Computed values

1. ordered Mg0.5Zn0.5O [No. 26], Mn(Zn), an ordered alloy: DD-RSH-CAM (remark: this method missed its lab check) most positive stable charge state 2 e, lower end of the stable charge-state range 0.00 e